| formula | symmetry | system | functional | near-Fermi-level density of states (DOS, window half-width ≈ 0.2 eV) [states/eV per atom] | spin polarisation near the Fermi level [%] | largest on-site spin moment [μ_B] | strain energy per atom [meV atom⁻¹] | average of the two in-plane principal stresses (tension taken as positive) [GPa] |
|---|---|---|---|---|---|---|---|---|
| Fe7Ga | I4/mmm | +1.5% biaxial strain in the (110) plane | HSE06 | 0.385 | -39.19 | 3.102 | -2.324 | -0.832 |